Calculated properties

At the r2SCAN+rVV10//rev-vdW-DF2 level, the molybdenum acetylacetonate complex Mo(acac)3 adsorbed on Mo(110) (acac: acetylacetonate) (remark: the same calculation in rev-vdW-DF2 missed its lab check on binding energies) shows a harmonic free energy of adsorption at 10 Pa (200 °C) of -5.51 eV, a harmonic free energy of adsorption at 10 Pa (300 °C) of -5.10 eV and a harmonic free energy of adsorption at 10 Pa (400 °C) of -4.68 eV.